Computed values

a-GaZnO (Ga:Zn = 5:1), O atom (bonded to 2 Ga and 1 Zn; 3.95 Å from the defect) at interstitial H (charge +1; as a hydroxyl; nearest metals Ga at 2.5 Å, Ga at 2.5 Å, Zn at 2.5 Å, Zn at 2.5 Å and Ga at 2.6 Å) by r2SCAN meta-GGA (remark: not checked against measurements; a learned potential made the glass; includes a lasting rearrangement of the glass; without the cell's charged background, about 0.2 eV higher per unit of positive charge; with the core hole its sign may differ) => O 1s binding energy shift in the initial-state approximation, relative to the O mean in the pristine film 0.05 eV, initial-state O 1s core-level binding energy shift relative to the same atom in the defect-free structure -0.14 eV
Ag(111) slab, initially bare, with I surface coverage of 1.2 atoms per square nanometre, simulation cell with a 0.86 nm² cross-section parallel to the surface by RPBE//r2SCAN+rVV10 (remark: r2SCAN+rVV10 missed its lab check on level shifts) => WF 4.46 eV, work function shift with respect to the unmodified surface 0.20 eV
InGaZnO$_4$ (#10), F on the O site paired with N on the O site, Ga and Zn ordered in rows, charge +1, spin 1/2, on the O site with 2 Ga and 2 Zn at a mean 2.03 Å and the O site with 3 In and 1 Zn at a mean 2.12 Å, about Cs symmetry, nucleus: Zn with 3 O at 1.94 to 2.15 Å, 1 N at 1.95 Å and 1 F at 2.20 Å, 1.95 Å from the atom with the most spin by r2SCAN on HSE06 geometries => ⁶⁷Zn electric quadrupole coupling e²qQ/h 28.6 MHz, net spin within the atom's Voronoi cell 0.006 electrons
Hf substituting for Ti at the 180° domain wall on (100) in tetragonal PbTiO$_3$, coherently strained on SrTiO$_3$, defect in the 0 charge state at (0.5, 0.5, 0.5) of the non-polar reference cell, areal defect density on the wall 1/65 Å⁻², flat-wall migration by LDA on r2SCAN+rVV10 geometries (remark: not checked against measurements; may not be converged with the cell's length) => energy barrier for the domain wall to step through the defect in the easier direction 0.250 eV, energy barrier for the DW to step through the point defect, hard direction of motion 0.251 eV, E$_a$ for domain-wall motion past the defect (overall, easy direction) 0.443 eV, highest overall energy barrier for domain-wall motion past the defect in the harder direction 0.444 eV, domain-wall propagation barrier in the absence of the defect, at equal wall area 0.360 eV